Simulation summary

| Compound | System | Functional | Remark | Result |
|---|---|---|---|---|
| non-crystalline In-Zn oxide of metal composition In:Zn = 2:1 | O atom (bonded to 4 In at 2.11 to 2.24 Å) (the lower in coupling of 2 such), defect-free, quenched sample 7 | HSE06 on r2SCAN geometries | such values missed their lab check; a learned potential made the glass | oxygen-17 quadrupolar coupling C_Q 1.59 MHz |
| clean (-111)-oriented slab of monoclinic ZrO2 | reaction Zr(SCH3)* + CH3SH(g) → Zr(SCH3)2* + H* (on O) at a top Zr atom (originally bonded to 6 O), 1.33 nm² cell | r2SCAN+rVV10 | not checked against measurements; a state may be metastable | ΔE of ligand uptake -1.35 eV |
| non-crystalline Ga-Zn oxide of metal composition Ga:Zn = 5:1 | Ga atom (bonded to 5 O at 1.90 to 1.93 Å), defect-free, quenched sample 5 | DFT (r2SCAN) | such values missed their lab check; a learned potential made the glass | ⁷¹Ga quadrupolar coupling constant C_Q -14.7 MHz; asymmetry ηQ of the quadrupole coupling tensor 0.41 |
| a-InGaZnO4 (cooling rate 3 K/ps) | Ga atom (neighbours O at 1.82, 1.84, 1.88 and 1.88 Å; nearest metal Ga at 3.08 Å), defect-free, quenched sample 6 | r2SCAN ΔSCF | not checked against measurements; a learned potential made the glass | Ga 2p core-level binding energy shift relative to the Ga average in the defect-free film 0.14 eV |
| the reaction HfCl4* + SiI3* → HfCl3* + SiClI3* on Si-terminated HfSi(210) (axes b < c < a) | - | optB88-vdW//rev-vdW-DF2 | this method puts whole depositions too far uphill; an adsorbate has partly split; a pose with a barely broken bond is lower | ΔrE for separately adsorbed species 0.82 eV |
| product complex of the gas-phase abstraction Ni(tmeda)Cl2 + O → Ni(CH3N(CH2)CH2CH2N(CH3)CH3)Cl2 + OH | triplet; tmeda: tetramethylethylenediamine | r2SCAN-D4//ωB97X-D3(BJ) | not checked against measurements; spin-contaminated | enthalpy at 298 K with respect to the infinitely separated reactants -209.2 kJ mol⁻¹ |
| the gas-phase dissociation Pt(C2Me2)(CO)2⁺ → Pt(CO)2 + MeC≡CMe⁺ | C2Me2: 2-butyne | ωB97M-V//ωB97X-D3(BJ) | not checked against measurements | fragmentation energy at 0 K 2.47 eV |
| ZrO2 in the antipolar Pbca structure, dual-substituted on the cation sublattice with 6.25% Mg and 12.5% Ta | stress-free, one quasi-random Zr26Ta4Mg2O64 cell | HSE06 on r2SCAN+rVV10 geometries | not checked against measurements | HOMO offset relative to the polar orthorhombic Pca2_1 phase, with levels aligned at the anions 0.07 eV; CBM relative to the polar Pca21 phase's CBM, anion-aligned -0.15 eV |
| Hf0.5Zr0.5O2:Cr (Pca2₁, 12.5% cation-site substitution, 3.12% of O sites vacant for charge balance) | stress-free, one quasi-random Hf14Zr14Cr4O62 cell, uniform polarization reversal with the polar and spacer layers swapping roles | DFT-PBEsol | the same calculation in r2SCAN+rVV10 missed its lab check; real films switch at far lower fields | intrinsic coercive field from the maximum slope of the switching path, forward 8.2 MV/cm; intrinsic coercive field for backward switching, from the steepest slope of the energy path 6.0 MV/cm |
| Mo(110), with half a layer of O in threefold hollows (2×1) | surface Mo atom (bonded to O, H and 10 Mo; 1.2 Å below the adsorbate-free surface's top heavy atom; one of 2 alike) beside reacted SiH2(NEt2)2 (split into C8H21N2Si (on O) and H (on Mo)), coverage 0.55 per nm² | r2SCAN+rVV10 | other products may be lower | bond distance R(Mo–O) 2.04 Å; bond distance R(Mo–H) 2.11 Å; length of the shortest molybdenum–molybdenum bond 2.61 Å; longest Mo–Mo bond 3.21 Å |
| Sb in place of Si at the coincidence-lattice heterointerface of C54 TiSi2(001) and a graphene bilayer | one solute atom per 0.59 nm², matched at 1:4 surface cells, rotated by 0.1°, graphene strained by -2.8% and -3.4%, with a the shortest axis and c the longest | RPBE+D4 | the same calculation in r2SCAN missed its lab check; an idealized interface, with no sites tried inside the graphene; the fracture surfaces are metastable | change in ideal work of separation per segregant atom, Rice-Wang thermodynamic model, segregant on the TiSi2 fracture surface (negative if embrittling) 0.12 eV |
| non-crystalline Ga-Zn oxide of metal composition Ga:Zn = 2:1 | O atom (bonded to 2 Ga and 1 Zn; 3.11 Å from the defect) at interstitial H (charge -1; as a hydroxyl; nearest metals Ga at 2.4 Å, Ga at 2.5 Å, Ga at 2.6 Å, Ga at 2.8 Å and Zn at 3.0 Å) | DFT (r2SCAN) | such values missed their lab check; a learned potential made the glass; metals trap two of the electrons; includes a lasting rearrangement of the glass | oxygen-17 quadrupolar coupling C_Q 5.21 MHz; asymmetry ηQ of the quadrupole coupling tensor 0.76 |
| (01-12)-oriented InF3 surface | ligand transfer F* + GaCl3 → Cl* + GaFCl2, which hands Cl to a top In atom (originally bonded to 6 F), 1.17 nm² cell | ωB97M-V//r2SCAN+rVV10 | not checked against measurements | lowest bound-state energy found, referenced to the separated reactants -2.14 eV; E(separated products) − E(most strongly bound state found) 2.17 eV |
| α-cristobalite SiO2(101) with a single-silanol density of 4.9 nm⁻² | band of the Si-O stretch of OH bonded to Si (mixed with the bend of OH bonded to Si; motion of the slab's own bonds; the 2nd highest in wavenumber of 3 such; 3 modes per cell) at the reacting site after the step O-H* + SiPh(OMe)3 → O-SiPh(OMe)2* + MeOH, 1.6 nm² cell | DFT-PBEsol | not checked against measurements; another conformer than in r2SCAN+rVV10; the product may have lower forms | infrared intensity per cell for polarization perpendicular to the surface 94 km/mol |
| beta-trisilicon tetranitride | Ag(i), charge 0, spin 1/2, about C3h symmetry, nucleus: N with 3 Si at 1.73 to 1.74 Å, 5.23 Å from the atom with the most spin, mean of 3 alike | r2SCAN on HSE06 geometries | - | e²Qq/h (¹⁴N) -2.31 MHz; Voronoi spin population of the atom 0.002 electrons |
| gas-phase oxidative addition Rh(C2H4)Cp + PH3 → RhH(C2H4)(PH2)Cp | - | ωB97X-D3(BJ) | - | q(Rh) (Hirshfeld, reactant 1) 0.31 e; d(P–H) of the reacting bond in the second reactant 1.42 Å; Mayer's bond order for the reacting phosphorus-hydrogen bond in the second-listed reactant 0.98; Hirshfeld partial charge on the P atom of the second reactant 0.02 e |
| gas-phase oxidative addition Rh(C2H4)2(acac) + H2S → RhH(C2H4)2(acac)(SH), acac = pentane-2,4-dionate | acac: acetylacetonate | transition-state theory with Eckart tunneling on ωB97M-V//ωB97X-D3(BJ) | this method missed its lab check on rates; may be far slower at low pressure | log10 k at 100 °C (high-pressure limit, k in cm³ molecule⁻¹ s⁻¹) -22.7; log10 k at 200 °C (high-pressure limit, k in cm³ molecule⁻¹ s⁻¹) -20.6; log10 k at 300 °C (high-pressure limit, k in cm³ molecule⁻¹ s⁻¹) -19.3; log10 k at 400 °C (high-pressure limit, k in cm³ molecule⁻¹ s⁻¹) -18.2 |
| the reaction Ni(tmeda)Cl2* + Al(CH3)2Cl* → Ni(tmeda)Cl* + Al(CH3)2Cl2* on Al-terminated NiAl(100) | tmeda: tetramethylethylenediamine | RPBE//rev-vdW-DF2 | this method puts whole depositions too far uphill | ΔrE for separately adsorbed species -0.11 eV |
| bare Cu(100) | surface Cu atom (bonded to 8 Cu, and to F of the adsorbate; 0.1 Å above the adsorbate-free surface's top heavy atom; one of 6 alike) beside reacted SF6 (split into F3S (with no bond to the surface) and 3 × F (on Cu)), coverage 0.99 per nm² | PBEsol ΔSCF on r2SCAN+rVV10 geometries | its lab check passed, but had no case like this; other products may be lower | binding energy of the Cu 2p3/2 photoemission line (zero at the Fermi level, calibrated using one measured line) 932.21 eV; copper 2p3/2 core-electron binding energy shift (ΔCEBE) from the same level in the substrate -0.60 eV |
| the reaction CH3* → CH2* + H* on Al/Co-terminated CoAl(110) precovered with 7.7 CH3 per nm² | 0.91 nm² cell | optB88-vdW//rev-vdW-DF2 | not checked against measurements; the program warned about an electronic state | ΔrE for separately adsorbed species 0.20 eV |
| gas-phase abstraction Ni(Me-amd)2 + H → Ni(CH3NC(CH2)NCH3)(Me-amd) + H2 | Me-amd: N,N'-dimethylacetamidinate | transition-state theory with Eckart tunneling on ωB97M-V//ωB97X-D3(BJ) | not checked against measurements | log10 k at 100 °C (high-pressure limit, k in cm³ molecule⁻¹ s⁻¹) -15.1; log10 k at 200 °C (high-pressure limit, k in cm³ molecule⁻¹ s⁻¹) -14.2; log10 k at 300 °C (high-pressure limit, k in cm³ molecule⁻¹ s⁻¹) -13.6; log10 k at 400 °C (high-pressure limit, k in cm³ molecule⁻¹ s⁻¹) -13.1 |
| SiH3 adsorbed on Co/Si-terminated CoSi(100) precovered with 4.3 PF3 per nm² | 1.17 nm² cell | rev-vdW-DF2 | this method missed its lab check on clean surfaces | formation energy (reference species: SiH4(g), H2(g)) -0.92 eV; coverage-induced change in adsorption energy from the clean surface (positive if weaker) 0.29 eV |
| one Cr adatom on freestanding perfect 1H-WSe2 monolayer with the in-plane lattice expanded by 4% biaxially | - | RPBE on r2SCAN+rVV10 geometries | the same calculation in r2SCAN+rVV10 missed its lab check; the top is a crossing of two electronic states | saddle-point energy for permeation relative to the free atom 0.23 eV |
| In-Ga-Zn oxide (amorphous, 2:1:2 metal atomic ratio) | O atom (of those within 4 Å) whose 1s level changes most at interstitial H (charge -1) | DFT (r2SCAN) | such values missed their lab check; a learned potential made the glass; some sites aren't minima in HSE06; some sites include a lasting rearrangement of the glass; most sites probably have a lower form | site-averaged ¹⁷O quadrupolar coupling magnitude abs(C_Q) over 5 sites bonded to 1 In, 1 Ga and 1 Zn 4.28 MHz; mean magnitude of the ¹⁷O quadrupolar coupling constant C_Q over the 4 sites coordinated by 1 In and 3 Zn 3.08 MHz |